First-principles data

Within r2SCAN+SOC, a neutral Rh-site vacancy (4-fold site) in Rh6 Si4 Y1 (space group No. 187) (33-atom supercell, referenced to the pure elements) (remark: doubtful: it includes the strain energy of another functional's geometry) is found to have a ΔE_f of 2.06 eV. Within DFT-PBEsol, the (100) surface of DyCo2Si2 (space group I4/mmm) (3.8 Å film) is found to have an E_surf of 2.26 J/m^2. Within PBEsol+D3, a Ge-on-P substitution in Cs1 H1 Na1 P1 (space group No. 156) (dopant: Ge, 16.7%) is found to have a net spin magnetic moment per cell of 1 Bohr magnetons and a maximum atom-resolved spin moment of 0.141 Bohr magnetons. Fr1 O2 Y1 (space group No. 194) was studied in DFT-PBEsol, where its formation energy from the elements equals -2.64 eV per atom. Within HISS, the (010) surface of AlBN2 (space group Pc) (16.9 Å film) is found to have a theoretical direct band gap of 5.297 eV. Co4 Ir4 Nb3 Ti1 (space group No. 44) was studied in DFT-PBEsol, where its theoretical bandgap energy equals 0.00 eV. Al1 Cu1 Pt1 (space group No. 164) was studied in MACE-MPA-0 (machine-learned potential) (remark: without LO-TO splitting), where its highest optical phonon frequency at Γ equals 274 cm-1. Within DFT-HSE06, a neutral Pb-site vacancy (site 1 of 5) in Pb5 S5 Sn1 Te1 (space group No. 8) (36 atoms per supercell) is found to have a theoretical width of the largest electronic gap close to E_F of 1.540 eV and a theoretical energy gap between occupied and unoccupied states of 1.540 eV. Within SevenNet-l3i5 (machine-learned potential), Ta10CoIr (space group C2/m) is found to have a polycrystalline transverse sound velocity of 1.490 km s⁻¹ and a Debye temperature from elastic wave velocities of 194.3 K. Within DFT-HSE06, B8 La1 U1 W2 (space group No. 38) is found to have a density of electronic states g(E) within roughly 0.4 eV on either side of the Fermi level of 0.192 states/eV per atom, a degree of spin polarisation around E_F of -0.58 % and a maximum atom-resolved spin moment of 1.590 Bohr magnetons. Al2 Pd5 Pt1 (space group No. 139) was studied in r2SCAN+rVV10, where its density of electronic states g(E) within roughly 0.4 eV on either side of the Fermi level equals 0.694 states/eV per atom. Within DFT-PBEsol, the (010) facet of barium disilicide (BaSi2) (space group No. 12) (t_film = 10.4 Å) is found to have an E_surf of 0.77 J/m^2.